GFN1-xTB (tight binding) predicts that cubic CdMgGa₄O₈ (F4̄3m, no. 216) (-2% biaxial strain in the (001) plane) has an atomic volume of 11.4 Å³/atom. MACE-MPA-0 (machine-learned potential) predicts that orthorhombic Sn₂GeSiSe₈ (Cmm2, no. 35) has an atomic volume of 25.8 Å³/atom. GGA-PBEsol predicts that HfTiO4 (C2/m) has an atomic volume of 12.5 Å³/atom. PW91 predicts that tetragonal VTi₂GeSi₅ (I4mm, no. 107) has an atomic volume of 14.2 Å³/atom. MACE-MPA-0 (machine-learned potential) predicts that orthorhombic ZrTa₃Si₄ (Cmc2₁, no. 36) has an atomic volume of 15.7 Å³/atom. EAM (force field) gives trigonal TiTa₃Co₈ (P3m1, no. 156) an atomic volume of 13.0 Å³/atom. r²SCAN predicts that CoAl (P213) has an atomic volume of 11.9 Å³/atom. MACE-MPA-0 (machine-learned potential) predicts that rhombohedral B4C (R-3m) has an atomic volume of 7.4 Å³/atom.